Simulation summary

With RPA (VASP, free layers: 2, layers: 4), we obtain for oxygen on a monolayer of Rh on Os on Pt(111) an adsorption energy E_ads of O at 1/4 monolayer of -1.92 eV and a differential adsorption energy of oxygen on going from 1/4 to 1/2 monolayer of -1.27 eV.
With r²SCAN (VASP, relaxed, force limit: 0.01), we obtain for substitutional B on Si site 3 (4 Ti and 2 Si neighbors) in layer 1 of the a-Ti0.50Si0.50/Si interface (sample 14) a segregation energy with respect to a bulk site of 0.52 eV, a ΦBn shift of 0.150 eV and a ΔV on dopant incorporation of -2.17 Å^3.
With r²SCAN (VASP, relaxed), we obtain for sulfur incorporated in the film on the germanium site surrounded by 2 nickel and 3 germanium atoms (site 2) in sample 3 of germanium contacted with amorphous Ni0.50Ge0.50 a segregation energy with respect to a bulk site of -1.84 eV, a ΦBn shift of -0.133 eV and a ΔV on dopant incorporation of -3.85 Å^3.
Calculations on chemisorbed O on 1 ML Sc/Zr(0001) strained by -1.6% with the mean of r²SCAN and BEEF-vdW yield an adsorption energy E_ads of O at 1/4 monolayer of -6.08 eV and a layer inversion energy for the two outermost layers under adsorbed oxygen of 0.48 eV/atom.
Calculations on interfacial sulfur migration via the Si⁰-Si²⁺-O route in Si(001)/SiO2 (structural model A, entry 30, d_Si-Si = 2.39 Å, θ_Si-O-Si = 141°) with HSE06 (VASP, on a learned potential's structure, cutoff ev: 600, fock grid: Normal, mesh: 4) yield a total-energy change for the migration step of 1.54 eV.
Calculations on K hopping along Si²⁺-O-Si⁴⁺ at a Si(001)/SiO2 interface, model A (across 15: Si-O-Si 142°) with r²SCAN (VASP, on a learned potential's structure, mesh: 4) yield a formation energy (reference: atom in c-Si) of -6.17 eV.
With MP2 (Psi4), we obtain for H3Si–SiH2Cl bond insertion by SiHCl a ΔE‡_ins of 2.59 kJ mol⁻¹.
With DFT-HSE06, we obtain for H migration along O-Si⁴⁺-O at the Si(001)/SiO2 interface (model B, around site 12, Si-O-Si angles 138° and 133°) a total-energy change for the migration step of -0.280 eV.
Calculations on In_Ge at film site 15 of the a-Ti0.50(Si,Ge)0.50/Si0.5Ge0.5 contact (wide sample 4, neighbors: 5 Ti, 2 Ge, 2 Si) with r²SCAN (our DFT code, on VASP's structure) yield a segregation energy with respect to a bulk site of -0.41 eV and a ΦBn shift of 0.019 eV.
With r²SCAN (CP2K, on a learned potential's structure, mesh ang: 28, transmission mesh ang: 130), we obtain for a Σ9(114) grain boundary in W with F in hole 1 a GB resistance-area product (RA) of 1.650 fΩ m².
Calculations on the Si hop via Si0–Si2+–O at the (001) Si/SiO2 interface (model B, strain ε = +1.4%, entry 46, d_Si–Si = 2.34 Å, θ_Si–O–Si = 150°) with r²SCAN (VASP, relaxed, arrangements: 6, force limit: 0.015, mesh: 4) yield a formation energy (reference: atom in c-Si) of 4.43 eV.
Calculations on Se substituting for Ge in plane 3 at the interface of amorphous Ti0.62(Si,Ge)0.38 on Si0.5Ge0.5 (site 3, with 1 Ti, 1 Ge and 2 Si neighbors, sample 3) with HSE06 + spin-orbit coupling yield a segregation energy with respect to a bulk site of -2.28 eV and a ΦBn shift of -0.540 eV.
Calculations on the O/Fe(110) system at an applied strain of +3% with RPA (GPAW) yield an adsorption energy E_ads of O at 1/4 monolayer of -2.88 eV.
With HSE06 + spin-orbit coupling, we obtain for substitutional Sn on Si site 1 (3 Ti and 3 Si neighbors) in layer 1 of the a-Ti0.50Si0.50/Si interface (sample 7) a segregation energy with respect to a bulk site of -0.3 eV and a ΦBn shift of 0.005 eV.
Calculations on gallium diffusing via Si⁰–Si³⁺–O at the SiO2/Si(110) interface (model A, entry 34, Si–Si bond length 2.42 Å, Si–O–Si bond angle 143°) with HSE06 (CP2K, on relaxed structures, auxiliary basis: admm-tzp, cutoff ry: 1600, spin orbit: False) yield a migration energy barrier of 1.69 eV.
Calculations on chemisorbed O on 1 ML Pt/Pd(111) strained by +5% with BEEF-vdW (VASP, free layers: 2, k points: 18, layers: 4) yield an adsorption energy E_ads of O at 1/4 monolayer of -1.47 eV and a Φ(1/4 ML) − Φ(clean) of 0.11 eV.
Calculations on oxygen on Co(0001), after 30 L of O2 at 400 K with kinetic Monte Carlo on BEEF-vdW (VASP) yield an oxygen coverage of 0.33 ML.
With MP2 (Psi4), we obtain for H3Si–SiH3 bond insertion by CHCl a ΔEST of the inserting species of 12.06 kJ mol⁻¹.
With DFT-r2SCAN, we obtain for P for Si in plane 3 (site 4, with 4 Si as neighbours) at a contact of amorphous Ti0.50Si0.50 on Si, sample 15 a ΔV on dopant incorporation of 0.427 Å^3, a residual ΔE after dopant removal of 0.00075 eV and an absolute value of the volume change that persists after the dopant is removed of 0.082 Å^3.
Calculations on substitutional P on Si site 1 (2 Ge and 2 Si neighbors) in layer 3 of the a-Ti0.50(Si,Ge)0.50/Si0.5Ge0.5 interface (sample 1) with HSE06 (VASP, unrelaxed, k points: 4) yield a segregation energy with respect to a bulk site of -0.56 eV and a ΦBn shift of -0.662 eV.
With kinetic Monte Carlo on PET-MAD (a learned potential), we obtain for O-covered Ti(0001) prepared by dosing 100 L of O2 at 350 K an oxygen coverage of 0.69 ML.
Calculations on P diffusion along Si⁴⁺–O–Si⁴⁺ in a-SiO2 (model F, site 5, ∠Si–O–Si = 117°, q = +1) with r²SCAN (VASP, relaxed, arrangements: 3) yield a defect formation energy E_form (atom referenced to its energy in c-Si, reference host in the same charge state) of 2.48 eV.
Calculations on oxygen migration along O–Si⁴⁺–O in amorphous SiO2 (model B, site 1, Si–O–Si angles of 117° and 130°) with HSE06 (VASP, on relaxed structures) yield a total-energy change for the migration step of -0.08 eV.
With HSE06 (VASP, on relaxed structures, arrangements: 3), we obtain for arsenic transfer across the O–Si(IV)–O unit at the Si(111)/SiO2 boundary (model A, site 14, 139° and 118° Si–O–Si linkages) a formation energy (reference: atom in c-Si) of 6.05 eV.
With r²SCAN (VASP, free layers: 2, k points: 12, layers: 6), we obtain for oxygen chemisorbed on a one-atom-thick platinum overlayer on iridium on the (0001) face of ruthenium at +3.5 percent strain an adsorption energy E_ads of O at 1/4 monolayer of -0.97 eV and a differential adsorption energy of oxygen on going from 1/4 to 1/2 monolayer of -0.58 eV.
Calculations on Se for Si in plane 1 (site 1, with 4 Si as neighbours) at a contact of amorphous Ni0.50Si0.50 on Si, sample 3 with a tunnelling model on HSE06 + spin-orbit coupling yield a log₁₀(ρc in Ω·cm²) of -9.27.
Calculations on Ir Σ3(111) with substitutional P at one expanded GB site in a cell of 3 times the boundary area with LDA (Quantum ESPRESSO, on a learned potential's structure, mesh ang: 32) yield an average segregation energy per defect of -0.2 eV.
With HSE06 (VASP, on relaxed structures, arrangements: 3, test path: True), we obtain for Na hopping along O-Si⁴⁺-O in amorphous SiO2, model A (around 90: Si-O-Si 141° and 158°) a migration energy barrier of 0.91 eV.
With PET-MAD (a learned potential), we obtain for chemisorbed O on 1 ML Nb/W(110) an adsorption energy E_ads of O at 1/4 monolayer of -5.45 eV, a differential adsorption energy of oxygen on going from 1/4 to 1/2 monolayer of -5.24 eV, an adsorption energy E_ads of the O added between 1/2 and 1 ML of -4.69 eV and a perpendicular stretch frequency ν⊥ of O adatoms at 1/4 ML of 499 cm^-1.
Calculations on oxygen on Mo(110), after 30 L of O2 at 400 K with the mean of r²SCAN and BEEF-vdW yield a differential E_ads(O) at final coverage of -3.22 eV and an adsorption energy averaged over all adsorbed O atoms of -3.89 eV.
With BEEF-vdW (VASP), we obtain for O-covered V(110) prepared by dosing 1.4 L of O2 at 350 K a differential E_ads(O) at final coverage of -4.86 eV and an adsorption energy averaged over all adsorbed O atoms of -4.90 eV.
Calculations on a Σ19(331) boundary in copper with sulfur occupying interstitial position 1 with LDA (CP2K, on a learned potential's structure) yield a GB resistance-area product (RA) of 0.837 fΩ m².